First-principles data

| Formula | Case | Functional | Remark | Vertical trap level above E_V of InP, charge state +2 → +1 [eV] | Lattice relaxation energy following the vertical +2 → +1 transition [eV] | ΔQ (+2/+1) [amu^½ Å] |
|---|---|---|---|---|---|---|
| P-site vacancy close to the HfO2/InP(001) interface (In-terminated substrate) | d = 8.0 Å from interface 1 on the InP side, upper InP (001) face with cation termination contacting HfO2, 4×In coordination | HSE06 | one site in one model; a metastable level; not converged with the cell's size; this method missed its lab check; includes rebonding | 0.78 | 0.77 | 10.7 |